polar orthorhombic (Pca21) ZrO2 with V on 3.12% of the cation sites and N on 1.56% of the anion sites, zero external stress, one Zr31VO63N SQS supercell, one domain, index 1 for the long axis and 3 for the polar axis, pointing along P relative to fluorite / r²SCAN (remark: not checked against measurements) / piezoelectric coefficient e31 -2.31 C/m² / piezoelectric coefficient e32 -2.06 C/m² / piezoelectric coefficient e15 -0.40 C/m² / piezoelectric coefficient e24 0.73 C/m²
polar orthorhombic (Pca21) ZrO2 with Mg on 3.12% of the cation sites, compensating vacancies on 1.56% of the O sites and uncompensated vacancies on 3.12% of the O sites, stress-free, one quasi-random Zr31MgO61 cell, single domain, axis 1 the long one and 3 along the polarization as counted from fluorite / PBEsol (remark: not checked against measurements) / piezoelectric coefficient e31 -0.61 C/m² / piezoelectric coefficient e32 -1.28 C/m² / piezoelectric coefficient e15 0.04 C/m² / piezoelectric coefficient e24 1.04 C/m²
Sr-Si co-doped wurtzite GaN with 25% Sr and 25% Si on the cation sites, fully relaxed, single Ga24Sr12Si12N48 SQS, single domain / r²SCAN (remark: not checked against measurements) / piezoelectric coefficient e31 -0.34 C/m² / piezoelectric coefficient e15 -0.23 C/m² / effective thin-film piezoelectric coefficient e31,f -0.17 C/m²
Ca-Nb co-doped wurtzite GaN with 25% Ca and 12.5% Nb on the cation sites, fully relaxed, single Ga30Ca12Nb6N48 SQS, single domain / r2SCAN+rVV10 (remark: not checked against measurements) / piezoelectric coefficient e31 -0.74 C/m² / piezoelectric coefficient e15 -0.41 C/m² / effective thin-film piezoelectric coefficient e31,f -0.89 C/m²